Sc3CoAl3Sn2 in P31m, neutral Sn-on-Sc antisite, 27-atom cell | BEEF-vdW | electronic DOS in a window of about ±0.4 eV centered on the Fermi energy 0.465 states/eV per atom
orthorhombic CaTiO₃ in Pnma, no. 62, Bi substitutional on Ti (BiTi), 1 in 8 | r2SCAN+D3(BJ) (remark: doubtful: the moment doesn't fit the electron count, so bands are partly filled on this k-mesh) | calculated largest eigenvalue gap in the neighborhood of the Fermi level 1.559 eV | calculated E_gap (HOMO-LUMO) 0.000 eV; vs measured: undoped CaTiO3 (Pnma): band gap = 3.5 eV (powder)
Cu₂SiSeTe₂(110) in Cmc2₁, no. 36, 12.1 Å film | DFT (r2SCAN) | calculated Eg^dir 0.616 eV
HfPd5In4 in P4/mmm | r2SCAN+D3(BJ)-ATM+SOC | calculated bandgap 0.00 eV
CdBe2HgTe4 in I-42m | DFT (r2SCAN) | density 6.117 g/cc | average nearest-neighbor distance 2.580 Å | a 6.026 Å | unit-cell parameter c 12.58 Å | average distance from Hg to its 4 nearest neighbors 2.815 Å | average distance from Be to its 4 nearest neighbors 2.503 Å
FePtCu₂ in I4̄m2, no. 119 | DFT (r2SCAN) | a 3.759 Å | unit-cell parameter c 7.241 Å
Sc4P2SeS in C2/c | hybrid DFT (HSE06) | electronic DOS in a window of about ±0.4 eV centered on the Fermi energy 0.290 states/eV per atom | mixing energy relative to Sc₂PSe and Sc₂PS in the Pmmn structure 2.968 meV per atom
Zr₃Fe(110) in P4/mmm, no. 123, 4.5 Å film | DFT (r2SCAN) (remark: doubtful) | largest local spin magnetic moment μ_spin 1.766 μB
Pt₂Ni(001) in I4/mmm, no. 139, 5.5 Å film | DFT (r2SCAN) | γ_surf 1.80 J/m²
Sr₂CuO₂ClI(100) in I4mm, no. 107, 4.0 Å film | DFT (r2SCAN) | average nearest-neighbor distance 2.361 Å | slab thickness between the outermost nuclei 5.929 Å | minimum interatomic distance 1.943 Å
V₃Al(010) in Cmmm, no. 65, 8.5 Å film | rMS-RPBEl | electron work function 4.46 eV
HfTa₃Nb₂N₆ in P3m1, no. 156, neutral vacant Nb site (VNb) (site 2 of 2), 48-atom cell | DFT (r2SCAN) | electronic DOS in a window of about ±0.4 eV centered on the Fermi energy 0.264 states/eV per atom